First-principles data

* TiSe₅ (space group Cmcm): PET-OMat-S+D3(BJ) (machine-learned potential) bulk modulus 33 GPa
* MgCrO4 (space group C2/m), neutral Mg vacancy (site 2 of 2), 24-atom cell: TM net spin moment of the cell 1.998 μB, largest spin moment on one atom 0.524 μB
* La2FeAlO6 (space group C2/m), N substituting for O (5-fold site), 4.17% N: DFT-PBEsol lattice constant a 9.380 Å, lattice constant b 5.428 Å, lattice constant c 5.490 Å, mean distance from the doped site to its 2 nearest neighbours 1.903 Å, change in volume per atom -0.413 %
* Zr₆NO (space group R-3), neutral missing oxygen atom, periodic cell with 32 atoms: HSEsol density of states within about 0.4 eV of the Fermi level 0.478 states/eV per atom
* Y2ZrP3 (space group I4/mmm): PET-OMat-S (machine-learned potential) (remark: without LO-TO splitting) highest zone-center phonon 323 cm⁻¹
* ScHf₄Zn₅ (space group P4/mmm), (101) surface, 9.6 Å thick layer: DFT-PBEsol work function 3.95 eV
* Ta2O5 (space group Cmmm), Bi substituting for Ta, 12.5% Bi: r2SCAN+SOC calculated widest gap near the Fermi level 1.660 eV, calculated gap between filled and empty levels 1.660 eV; vs observed: undoped Ta2O5 (orthorhombic): band gap 4.1 eV
* TiHfTaSe₆ (space group Cm), two-dimensional crystal, thickness 1 layer: r2SCAN+D3(BJ) formation energy -1.14 eV per atom
* NiCuTe (space group F-43m), (110) surface, 8.2 Å thick layer: DFT (LDA) calculated band gap 0.00 eV
* W2TiMoSe8 (space group Cm), Zr substituting for W (site 2 of 2), 1 in 4: r2SCAN+D3(BJ) lattice constant a 26.32 Å, lattice constant b 3.384 Å, lattice constant c 5.899 Å, mean distance from the doped site to its 6 nearest neighbours 2.631 Å, change in volume per atom 2.659 %
* La₅Pb₃Se (space group P6₃/mcm), neutral carbon interstitial, periodic cell with 36 atoms: DFT-PBEsol density of states within about 0.4 eV of the Fermi level 0.699 states/eV per atom
* SrSnZnSb2 (space group Cmc21): DFT-HSE06 (remark: doubtful: it includes the strain energy of another functional's geometry) formation energy -0.46 eV per atom